Simulation summary

We ran r²SCAN on K₂Cu₂SnO₄ in C2/c, #15 and found that its magnetic moment per atom is 0.00 μ_B/atom. When CsNd₂CuSe₃S in Cmcm, #63 is calculated with HSE (remark: 4f moments left out), the magnetic moment per atom is 0.00 μ_B/atom. When NaNbO₂ in R-3m, #166 is calculated with GGA-PBEsol, the magnetic moment per atom is 0.00 μ_B/atom. When Cs₆Cu₃FeTa₂Se₄S₈ in Fddd, #70 is calculated with r²SCAN, the magnetic moment per atom is 0.12 μ_B/atom. When BaPt in P6₃/mmc, #194 is calculated with r²SCAN, the magnetic moment per atom is 0.00 μ_B/atom. When Ta₅Mo₂C₈ in I4/mmm, #139 is calculated with r²SCAN, the magnetic moment per atom is 0.00 μ_B/atom. When KSr3N8 in P4/mmm is calculated with r2SCAN+rVV10, the magnetic moment per atom is 0.06 μ_B/atom. When Ag₈Ru₈O₂₇ in P-4m2, #115 is calculated with r²SCAN, the magnetic moment per atom is 0.00 μ_B/atom. When Pt₅CuGe₃ in I-4m2, #119 is calculated with r²SCAN, the magnetic moment per atom is 0.00 μ_B/atom. When Ta₅Ge₃ in I4/mcm, #140 is calculated with r²SCAN, the magnetic moment per atom is 0.00 μ_B/atom. We ran r²SCAN on Ni₃Pt in P2/m, #10 and found that its magnetic moment per atom is 0.69 μ_B/atom. In experiments on Ni0.75Pt0.25 (alloy), the saturation moment per atom is 0.44 μB. When SrLa2ZnO5 in I4/mcm is calculated with r²SCAN, the magnetic moment per atom is 0.00 μ_B/atom.